{"compound": "orthorhombic Ta3N5", "system": "O_N defect, Wyckoff position 8f, coordinated by 3 Ta at 2.01 Å on average, all Δμ = 0", "method": "rev-vdW-DF2 with HSE06 band edges", "remark": "not checked against measurements", "defect formation energy with E_F halfway between the VBM and CBM [eV]": -3.37, "defect charge state q (E_F at midgap) [e]": 1}
{"compound": "amorphous InGaZnO4 of low density (4.75 g/cm³)", "system": "O atom (bonded to 1 In, 1 Ga and 1 Zn; 3.46 Å from the defect) at interstitial H (charge -1; as H on metal; nearest metals Ga at 1.5 Å, Ga at 3.2 Å and In at 4.0 Å)", "method": "LAK on r2SCAN geometries", "remark": "such values missed their lab check; a learned potential made the glass; usually not the lowest form at this charge", "¹⁷O quadrupole coupling constant (C_Q) [MHz]": 2.92}
{"compound": "SiI4 adsorbed on Si(100)-(2×1), with one H on each dimer atom", "system": "coverage 0.85 per nm², intact", "method": "rev-vdW-DF2//r2SCAN+rVV10", "remark": "not checked against measurements", "adsorption energy, defined as E(adsorbate/surface) − E(surface) − E(free adsorbate) [eV]": -0.46}
{"compound": "ZB GaAs", "system": "H_i defect, charge 0, spin 1/2, about C3v symmetry, nucleus: Ga with 4 As at 2.43 to 2.46 Å, 6.8 Å from the atom with the most spin, mean of 3 alike", "method": "DD-PBE0 on HSE06 geometries", "remark": "this charge is never the stable one; the isotropic part lacks core polarization", "⁶⁹Ga isotropic hyperfine coupling [MHz]": 70.0, "axial hyperfine coupling constant b of ⁶⁹Ga (with A∥ = a + 2b) [MHz]": 1.79}
{"compound": "CH3CH(CH3)OH* → CH3C(CH3)OH* + H* on Ir(111)", "method": "r2SCAN+rVV10//rev-vdW-DF2", "remark": "the same calculation in rev-vdW-DF2 missed its lab check", "activation barrier relative to the adsorbed reactant [eV]": 0.85, "transition-state energy referenced to the vapour-phase reactant [eV]": -0.24}
{"compound": "a-Al2O3 (7.2 OH/nm²)", "system": "reaction OH* + PhSH → SPh* + H2O (PhSH = benzenethiol), 1.11 nm² surface unit cell", "method": "ωB97M-V//r2SCAN+rVV10", "remark": "not checked against measurements; one patch of a glass that a learned potential made; the slab has a lower form", "adsorbed-product state energy with respect to the isolated reactants [eV]": -0.54, "ΔE_r for non-interacting reactants going to non-interacting products [eV]": -0.07, "reaction energy from the separated reactants to the separated products, with the surface annealed [eV]": -0.22, "desorption energy of the gaseous by-product [eV]": 0.47}
{"compound": "polar orthorhombic (Pca21) Hf0.5Zr0.5O2 with Ti on 6.25% of the cation sites", "system": "(001) film at 0% biaxial strain, one quasi-random Hf15Zr15Ti2O64 cell, single domain, axis 1 the long one and 3 along the polarization as counted from fluorite", "method": "PBEsol", "remark": "not checked against measurements", "elastic stiffness constant C11 [GPa]": 339, "elastic stiffness constant C22 [GPa]": 376, "elastic stiffness constant C33 [GPa]": 367, "elastic stiffness constant C23 [GPa]": 119, "elastic stiffness constant C13 [GPa]": 95, "elastic stiffness constant C12 [GPa]": 128}
{"compound": "reaction Zr(CH3NCH2)* → Zr* + CH3NCH2* on Si-terminated ZrSi2(021) (axes c < a < b)", "method": "harmonic transition-state theory on r2SCAN+rVV10//rev-vdW-DF2", "remark": "the same calculation in rev-vdW-DF2 missed its lab check on barriers", "200 °C forward rate constant, log10(k/s⁻¹)": -0.2, "300 °C forward rate constant, log10(k/s⁻¹)": 2.0, "400 °C forward rate constant, log10(k/s⁻¹)": 3.5, "log10 k_b (s⁻¹ per site, unit coverages) at 300 °C": 3.9}
{"compound": "CH4 adsorbed on Ru(10-15)", "method": "detailed balance with unit sticking on r2SCAN+rVV10//rev-vdW-DF2", "remark": "the same calculation in rev-vdW-DF2 missed its lab check on binding energies", "log10 of the thermal desorption rate constant k_des in s⁻¹ at 200 °C": 9.4, "log10 of the thermal desorption rate constant k_des in s⁻¹ at 300 °C": 10.1, "log10 of the thermal desorption rate constant k_des in s⁻¹ at 400 °C": 10.5}
{"compound": "WSi2", "space_group": "I4/mmm", "system": "C11b structure, in compression along [001], other stresses relaxed", "method": "RPBE", "remark": "past the first instability in r2SCAN", "compressive load per unit instantaneous area at 18% axial shortening [GPa]": 154.4, "compressive load per unit instantaneous area at 20% axial shortening [GPa]": 184.9, "compressive load per unit instantaneous area at 22% axial shortening [GPa]": 223.9, "compressive load per unit instantaneous area at 24% axial shortening [GPa]": 265.5, "compressive load per unit instantaneous area at 26% axial shortening [GPa]": 317.6, "compressive load per unit instantaneous area at 28% axial shortening [GPa]": 374.0}
{"compound": "gas-phase H⁺ formation via e⁻ + MnH → Mn + H⁺ + 2e⁻", "method": "PBE0-D3(BJ)//ωB97X-D3(BJ)", "remark": "not checked against measurements; a ground state's spin is unsure", "thermochemical threshold E_th(0 K) [eV]": 15.39}
{"compound": "HfO2(001) (monoclinic phase, bare surface)", "system": "etch step SF4(g) → F (on 1 Hf) + F (on 2 Hf) + SF2 (on 1 O) (SF4 breaking its S-F bond), surface unit cell of 1.06 nm²", "method": "ωB97M-V//r2SCAN+rVV10", "remark": "not checked against measurements; the surface is metastable, as it has a lower form", "energy of the product relative to the separated reactants [eV]": -5.06}
{"compound": "gaseous NbMe3", "system": "name: trimethylniobium", "method": "PBE0-D3(BJ)//ωB97X-D3(BJ)", "remark": "the singlet is spin-contaminated, so the true gap may differ much", "singlet–triplet splitting ΔE_ST (singlet minus triplet, no ZPE) [eV]": 0.22}
{"compound": "amorphous SiO2 with 4.1 Si-CH3 groups/nm²", "system": "I atom (bonded to Hf; one of 4 alike) of intact adsorbed HfI4, adsorbed at an areal density of 0.69/nm²", "method": "r2SCAN+rVV10", "remark": "one small patch, and a learned potential made the glass; at best metastable, as a reacted form is lower", "interatomic distance between bonded I and Hf atoms [angstrom]": 2.78, "vertical distance above the highest heavy atom of the adsorbate-free surface [angstrom]": 0.4}
{"compound": "cubic ReO3", "system": "r²SCAN geometry", "method": "PBEsol + Boltzmann transport with a constant relaxation time", "remark": "the same calculation in r2SCAN missed its lab check on Hall coefficients for a constant mean free path", "low-field Hall coefficient R_0 at T = 295 K [×10⁻¹⁰ m³/C]": -2.48}
{"compound": "an adlayer of atomic F on Si-terminated CoSi2(111)", "system": "1.12 nm² cell", "method": "rev-vdW-DF2", "remark": "not checked against measurements; the surface itself rearranges; may be far too high, as forms that rebuild the surface were set aside", "average formation energy per adsorbate at a coverage of 16.1 nm⁻², relative to gas-phase F2 [eV]": -3.70, "average formation energy per adsorbate at a coverage of 17.0 nm⁻², relative to gas-phase F2 [eV]": -3.66}